DFT results

compound, space group, method, result
NaGaP, C2/m, r2SCAN, electron effective mass m* 0.23 m_0
Y3Au2Ga3, Cmcm, r2SCAN, elastic constant C11 168 GPa; elastic constant C12 62.4 GPa; elastic constant C13 61.5 GPa; elastic constant C22 159 GPa; elastic constant C23 55.5 GPa; elastic constant C33 140 GPa